Simulation summary

* NbCa2O4 (I4/mmm, tetragonal): r²SCAN mass density 4.173 g/cm^3, avg. NN distance r_NN 2.060 Å, a 3.976 Å, c lattice constant 11.94 Å, ⟨d_NN⟩ (Nb site, 6-fold coordination) 2.004 Å
* GaPdBa (P21/c, monoclinic): r²SCAN mass density 6.336 g/cm^3, avg. NN distance r_NN 2.676 Å, a 6.747 Å, cell length b 6.956 Å, c lattice constant 8.210 Å, conventional unit cell angle β 121.5 °
* IrPtPd4Au2 (I4/mmm): r²SCAN mass density 16.21 g/cm^3, avg. NN distance r_NN 2.752 Å, a 3.949 Å, c lattice constant 15.86 Å, ⟨d_NN⟩ (Ir site, 12-fold coordination) 2.756 Å
* Al3Au5 (Cmmm, orthorhombic): r²SCAN mass density 13.47 g/cm^3, avg. NN distance r_NN 2.720 Å, a 6.829 Å, cell length b 8.766 Å, c lattice constant 4.391 Å, average distance from the Au site to the atoms in its nearest-neighbour shell 2.896 Å
* Al3Ga2Sc3As8 (Cmm2, orthorhombic): r²SCAN mass density 3.974 g/cm^3, avg. NN distance r_NN 2.501 Å, a 8.198 Å, cell length b 8.200 Å, c lattice constant 11.87 Å, ⟨d_NN⟩ (As site, 4-fold coordination) 2.533 Å
* GaYCO (P63mc, hexagonal): r²SCAN mass density 5.658 g/cm^3, avg. NN distance r_NN 2.060 Å, a 3.473 Å, c lattice constant 10.49 Å, average distance from the Ga site to the atoms in its nearest-neighbour shell 1.929 Å
* Bi3La4Te (P2/c, monoclinic): r²SCAN mass density 7.498 g/cm^3, avg. NN distance r_NN 3.295 Å, a 8.105 Å, cell length b 9.366 Å, c lattice constant 8.110 Å, conventional unit cell angle β 109.5 °
* Ni12MgSi3 (P4/mmm): r²SCAN mass density 7.874 g/cm^3, avg. NN distance r_NN 2.430 Å, a 3.500 Å, c lattice constant 13.99 Å, ⟨d_NN⟩ (Mg site, 12-fold coordination) 2.539 Å
* Sn4Ni4Ru3FeMn4 (P-43m, cubic): r²SCAN mass density 9.367 g/cm^3, avg. NN distance r_NN 2.624 Å, a 6.113 Å, ⟨d_NN⟩ (Sn site, 14-fold coordination) 2.823 Å
* In2SbSe (R-3m): GGA-PBEsol mass density 6.911 g/cm^3, avg. NN distance r_NN 2.950 Å, a 4.169 Å, c lattice constant 20.61 Å, ⟨d_NN⟩ (In site, 6-fold coordination) 2.957 Å
* Cd2MgTe3 (P3m1, trigonal): GGA-PBEsol mass density 5.153 g/cm^3, avg. NN distance r_NN 2.799 Å, a 4.583 Å, c lattice constant 11.20 Å, ⟨d_NN⟩ (Te site, 4-fold coordination) 2.804 Å
* LuY5Bi6 (C2/m): r²SCAN mass density 8.284 g/cm^3, avg. NN distance r_NN 3.135 Å, a 7.718 Å, cell length b 13.36 Å, c lattice constant 7.722 Å, conventional unit cell angle β 109.4 °
* fluorine (F) (I4/mmm, tetragonal): r2SCAN+rVV10 mass density 3.089 g/cm^3, avg. NN distance r_NN 1.950 Å, a 1.950 Å, ⟨d_NN⟩ (F site, 4-fold coordination) 1.950 Å; vs lab value: F2 (solid): density 1.9 g/cm³
* GaNiSc2 (P4/mmm, tetragonal): r²SCAN mass density 5.268 g/cm^3, avg. NN distance r_NN 2.784 Å, a 3.238 Å, c lattice constant 6.562 Å, ⟨d_NN⟩ (Ni site, 8-fold coordination) 2.749 Å
* In2AuCu11Sc2 (I4/mmm, tetragonal): GGA-PBEsol mass density 8.989 g/cm^3, avg. NN distance r_NN 2.670 Å, a 5.489 Å, c lattice constant 14.91 Å, ⟨d_NN⟩ (Cu site, 12-fold coordination) 2.705 Å
* Hf2PdZn (Fm-3m): GGA-PBEsol mass density 12.48 g/cm^3, avg. NN distance r_NN 2.837 Å, a 6.553 Å, ⟨d_NN⟩ (Hf site, 8-fold coordination) 2.837 Å
* SrNa4CSe (P-6m2, hexagonal): r²SCAN mass density 2.632 g/cm^3, avg. NN distance r_NN 2.793 Å, a 4.782 Å, c lattice constant 8.617 Å, ⟨d_NN⟩ (Se site, 2-fold coordination) 2.786 Å
* Ni4Fe5Si3 (C2/m, monoclinic): GGA-PBEsol mass density 7.826 g/cm^3, avg. NN distance r_NN 2.380 Å, a 13.06 Å, cell length b 3.961 Å, c lattice constant 5.367 Å, conventional unit cell angle β 113.8 °
* ReTiAs2 (Pmc21, orthorhombic): GGA-PBEsol mass density 10.07 g/cm^3, avg. NN distance r_NN 2.493 Å, a 3.334 Å, cell length b 6.387 Å, c lattice constant 5.947 Å, ⟨d_NN⟩ (Re site, 6-fold coordination) 2.560 Å
* Sn2Li2Te3 (P21/c, monoclinic): GGA-PBEsol mass density 5.346 g/cm^3, avg. NN distance r_NN 2.796 Å, a 6.703 Å, cell length b 8.867 Å, c lattice constant 7.527 Å, conventional unit cell angle β 118.3 °
* Cu2YLaCa2Se6 (Pm, monoclinic): HSE06 mass density 5.012 g/cm^3, avg. NN distance r_NN 2.720 Å, a 8.442 Å, cell length b 4.051 Å, c lattice constant 8.981 Å, conventional unit cell angle β 101.3 °
* ScPd2Sb (P63/mmc): r²SCAN mass density 8.463 g/cm^3, avg. NN distance r_NN 2.746 Å, a 4.453 Å, c lattice constant 8.674 Å, minimum distance from Pd to any other atom 2.689 Å
* Cu3Zn3S5Se (P1, triclinic): r²SCAN mass density 4.585 g/cm^3, avg. NN distance r_NN 2.277 Å, a 6.478 Å, cell length b 6.490 Å, c lattice constant 7.213 Å, ⟨d_NN⟩ (Cu site, 4-fold coordination) 2.280 Å
* CdAs2S4 (R-3m, rhombohedral): HSE06+D3 mass density 4.560 g/cm^3, avg. NN distance r_NN 2.557 Å, a 3.680 Å, c lattice constant 36.37 Å, ⟨d_NN⟩ (As site, 6-fold coordination) 2.581 Å